mBJ predicts that MgZnC2N4 [P2/m] has a calculated energy band gap of 3.64 eV.

N12 predicts that H_{i}^{0} in rhombohedral MgCu5 [R32] (24-atom supercell, Mg-rich conditions) (remark: doubtful: it includes the strain energy of another functional's geometry) has a defect formation energy of 0.29 eV.

r2SCAN+D3(BJ) predicts that MoPd4 [I4/m] has a density of states within about 0.4 eV of the Fermi energy of 0.729 states/eV per atom.

DFT (LDA) gives tetragonal TiIrCoAl [P4mm] a density of states within about 0.2 eV of the Fermi energy of 0.608 states/eV per atom and a ⟨vF⟩ of 2.409 10⁵ m/s.

DFT-r2SCAN gives the (110) surface of zircon-type ScAsO4 [I41/amd] (7.1 Å film) an electron affinity (EA) of 4.21 eV.

HSE06+D3 predicts that triclinic AlIn2Se3 [P1] has a calculated direct band gap of 1.828 eV.

DFT-HSE06 predicts that Si_{Ge}^{0} (site 2 of 2) in trigonal ordered Sn0.25Ge0.125Si0.625 [P3m1] (periodic cell with 64 atoms) has a calculated HOMO-LUMO energy gap ΔEHL of 0.175 eV.

DFT-PBEsol gives tetragonal Sr4Au2N(100) [I4/mmm] (thickness t = 10.1 Å) (remark: doubtful) a density of states within about 0.2 eV of the Fermi energy of 0.486 states/eV per atom.

rSCAN predicts that Z phase (NbCrN) has a density of states within about 0.4 eV of the Fermi energy of 0.371 states/eV per atom.

DFT-PBEsol predicts that orthorhombic Nb3V5 [Cmmm] has a density of states within about 0.2 eV of the Fermi energy of 1.368 states/eV per atom.

rigid-ion Morse (force field) predicts that CaMgGe4O10 [Pmc21] has a K0 of 168 GPa.

DFT-r2SCAN gives V_{Mg}^{0} in rhombohedral MgZn2WO6 [R3] (periodic cell with 40 atoms) a M_tot per cell of 2 Bohr magnetons and a maximum local spin moment of 0.243 Bohr magnetons.

DFT-r2SCAN predicts that monoclinic Hf6Zr2C4N [C2/m] has an average nearest-neighbor distance around Hf (CN = 3) of 2.267 Å and an average nearest-neighbor distance around Zr (CN = 3) of 2.302 Å.

DFT-HSE06 predicts that S_{O} (4-fold site) in rhombohedral BaCoSe2O8 [R-3] (on 1 of 24 sublattice sites) has a calculated widest DOS gap near the Fermi level EF of 4.266 eV, a calculated HOMO-LUMO energy gap ΔEHL of 4.266 eV, a M_tot per cell of 9 Bohr magnetons and a maximum local spin moment of 2.729 Bohr magnetons.

MACE-MPA-0 (machine-learned potential) gives tetragonal Sc5CoNi4 [P4/mmm] a wavenumber of the lowest-lying optical phonon at the Brillouin zone centre (negative if imaginary) of 56.22 cm^-1.

DFT-HSE06 gives monoclinic In5GaAs2Sb4 [Pm] a density of states within about 0.4 eV of the Fermi energy of 0.409 states/eV per atom.

DFT-PBEsol predicts that monoclinic Ta2RuSi2(001) [C2/m] (thickness t = 7.9 Å) has a density of states within about 0.2 eV of the Fermi energy of 0.886 states/eV per atom.

r2SCAN+SOC predicts that Nb_{Cu} (site 2 of 2) in famatinite-type Cu3AsSe4 (on 1 of 15 sublattice sites) has a density of states within about 0.4 eV of the Fermi energy of 0.366 states/eV per atom.

DFT-HSE06 predicts that P_{As} in orthorhombic ScZr2As [Cmcm] (on 1 of 6 sublattice sites) (remark: doubtful: it includes the strain energy of another functional's geometry) has a substitution energy of -0.34 eV.

DFT-r2SCAN gives V_{Cu}^{0} in monoclinic CuFeBr2I2 [C2] (periodic cell with 30 atoms) (remark: not the ground state) a M_tot per cell of 24 Bohr magnetons and a maximum local spin moment of 3.692 Bohr magnetons.

DFT-PBEsol predicts that Co_{Os} in monoclinic Y4OsBr4 [C2/c] (on 1 of 4 sublattice sites) has a M_tot per cell of 1 Bohr magnetons and a maximum local spin moment of 0.936 Bohr magnetons.

r2SCAN+SOC predicts that Pb_{In} in monoclinic In2S2Se [C2/c] (on 1 of 12 sublattice sites) (remark: doubtful: it includes the strain energy of another functional's geometry) has a substitution energy of 1.59 eV.

DFT-PBEsol predicts that trigonal TaNbCN(11-20) [P3m1] (thickness t = 8.9 Å) has a surface energy per unit area of 3.04 J m-2.

HSE03 gives monoclinic Zr3FeCu(100) [C2/m] (thickness t = 3.9 Å) a WF of 2.91 eV.